Simulation summary

Crystal	Space group	Theory	Energy above hull [meV/atom]	Cohesive energy [eV/atom]	Density [g/cm³]
Sr2ZnAs2 (strontium zinc arsenide)	Cmc21	r2SCAN+rVV10	5	3.49	4.84
SrGa2As2O7	R32	r2SCAN meta-GGA	10	4.77	4.18